First-principles data

interstitial O near the interface of amorphous HfO2 on amorphous InGaZn4O7, 0.1 Å into the amorphous HfO2 from interface 2, bonded to 1 O at charge +2, bonded to 2 Hf + 1 In at charge -2 by TASK (remark: one site in one model; shallow levels aren't counted; the defect moves or rebonds away from this site) => stable charge state q at E$_F$ = E$_V$ (amorphous InGaZn$_4$O$_7$) 2 e, q at E$_F$ = E$_{CBM}$ of amorphous InGaZn$_4$O$_7$ -2 e